Calculations on MgPtCuIn [F-43m] with GGA-PBEsol yield an E_f of -0.41 eV atom⁻¹.
With HSE, we obtain for SrYCd4 [I-4m2] an E_f of -0.20 eV atom⁻¹.
Calculations on La3Al [I4/mmm] with AM05 yield an E_f of -0.18 eV atom⁻¹.
With r²SCAN, we obtain for AuCuInGaTe2Se2 [P1] an E_f of -0.39 eV atom⁻¹.
With SevenNet-0 (machine-learned potential), we obtain for InAsO4 [Cmmm] an E_f of -1.29 eV atom⁻¹. When InAsO4 (phase not stated) is measured, the formation enthalpy is -233.8 kcal/mol (298 K).
Calculations on CdZr2N [R3m] with HSE (remark: doubtful: it includes the strain energy of another functional's geometry) yield an E_f of -1.03 eV atom⁻¹.
With rSCAN, we obtain for GaAlBP3 [Imm2] (remark: doubtful: it includes the strain energy of another functional's geometry) an E_f of -0.37 eV atom⁻¹.
With DFT-LDA, we obtain for KNa2Au3As2 [R-3m] an E_f of -0.39 eV atom⁻¹.
With HSE, we obtain for Pt6AlGe [I-42m] an E_f of -0.66 eV atom⁻¹.
With PET-OMAD-S (machine-learned potential), we obtain for Ga3AlN2P2 [Amm2] an E_f of -0.41 eV atom⁻¹.
With HSE, we obtain for MgAgPdZn [F-43m] (remark: doubtful: it includes the strain energy of another functional's geometry) an E_f of -0.47 eV atom⁻¹.
Calculations on CaCr2As2 [P-3m1] with HSE (remark: not the ground state) yield an E_f of -0.68 eV atom⁻¹.